Computed values

When MnSrBaSe3 [Pnma] is calculated with HSE06, the computed Eg^dir is 2.55 eV.
We ran HSE06 on NaRbCsSb [P-3m1] and found that its computed Eg^dir is 0.98 eV, its computed band-gap energy (incl. SOC) is 0.80 eV and its computed smallest same-k valence-to-conduction gap with SOC is 0.80 eV.
When CuBa2Li7N4 [Imm2] is calculated with HSE06, the computed Eg^dir is 1.40 eV and the computed band-gap energy (incl. SOC) is 1.33 eV.
When Ti2Cs2S9 [R3] is calculated with HSE06, the computed Eg^dir is 2.02 eV and the computed band-gap energy (incl. SOC) is 2.02 eV.
When CrCsH4 [C2/m] is calculated with r²SCAN, the computed Eg^dir is 1.69 eV.
We ran HSE06 on NbSrRbSe4 [P2_1/m] and found that its computed Eg^dir is 2.43 eV and its computed band-gap energy (incl. SOC) is 2.39 eV.
When C26H31N3O6 [P1] is calculated with HSE06, the computed Eg^dir is 3.97 eV and the computed band-gap energy (incl. SOC) is 3.92 eV.
When C6H14Cl2N2O2Zn [P-1] is calculated with HSE06, the computed Eg^dir is 5.90 eV and the computed band-gap energy (incl. SOC) is 5.85 eV.
When HfDy3Cs3S8 [R-3m] is calculated with HSE06 (remark: 4f levels left out), the computed Eg^dir is 2.73 eV, the computed band-gap energy (incl. SOC) is 2.66 eV and the computed smallest same-k valence-to-conduction gap with SOC is 2.66 eV.
We ran HSE06 on SiBr4 [P21/c] and found that its computed Eg^dir is 5.44 eV and its computed band-gap energy (incl. SOC) is 5.31 eV.
We ran HSE06 on AgZrTeO6 [C2/c] and found that its computed Eg^dir is 2.04 eV and its computed band-gap energy (incl. SOC) is 1.94 eV.
When La3AgGeTe7 [P63] is calculated with HSE06, the computed Eg^dir is 1.19 eV, the computed band-gap energy (incl. SOC) is 0.81 eV and the computed smallest same-k valence-to-conduction gap with SOC is 0.95 eV.
When ScPSe4 [C2/m] is calculated with HSE06, the computed Eg^dir is 1.61 eV and the computed band-gap energy (incl. SOC) is 1.50 eV.
When TaInO4 [Pbcn] is calculated with HSE06, the computed Eg^dir is 4.78 eV, the computed band-gap energy (incl. SOC) is 4.76 eV and the computed smallest same-k valence-to-conduction gap with SOC is 4.77 eV.
When Bi2CaO4 [C2/c] is calculated with HSE06, the computed Eg^dir is 3.72 eV, the computed band-gap energy (incl. SOC) is 3.56 eV and the computed smallest same-k valence-to-conduction gap with SOC is 3.62 eV.
When Pb6O10B3F [Pbcm] is calculated with HSE06, the computed Eg^dir is 3.85 eV, the computed band-gap energy (incl. SOC) is 3.67 eV and the computed smallest same-k valence-to-conduction gap with SOC is 3.67 eV.